compound & symmetry & case & theory & result \\
\hline
GeSi$_{3}$WZr & P4mm, tetragonal & on the lattice of TaWGeSi3 & HSE06 & density of states N(E) averaged over approximately E$_{F}$ ± 0.2 eV 0.238 states/eV per atom \\
InLa$_{2}$SbTe$_{6}$ & Cm, monoclinic & - & vdW-DF3-opt1 & hole eff. mass (directional harmonic avg.) 0.519 m_e \\